formula	theory	energy relative to the starting structure [eV]
Si: silicon with 1 H added and 2 Si removed, in charge state −1, structure 53a0e7	PBEsol	-1.20
SiO2: α-quartz with 1 Al and 1 H added, and 2 O and 1 Si removed, in charge state +2, structure 74e4de	r2SCAN meta-GGA	-2.14
HfO2: monoclinic HfO2 with 1 Ti added, and 1 Hf and 1 O removed, structure 5ac657	r2SCAN meta-GGA	-0.75
MoS2: monolayer MoS2 with 1 C and 1 H added, and 3 S removed, structure 90d070	PBEsol	0.43
Al2O3: α-Al2O3 with 2 C, 1 O and 1 Si added, and 3 Al removed, in charge state +1, structure 89a0e3	PBEsol	-0.18
SiC: 4H-SiC with 1 Al and 2 C added, and 2 Si removed, in charge state −1, structure 2df32a	PBEsol	-0.31
GaN: GaN with 1 C, 1 O and 1 H added, and 2 Ga and 1 N removed, structure 7c5580	PBEsol	-0.47
MgO: MgO with 2 B and 1 H added, and 2 Mg removed, in charge state +1, structure ad5ebd	PBEsol	-0.16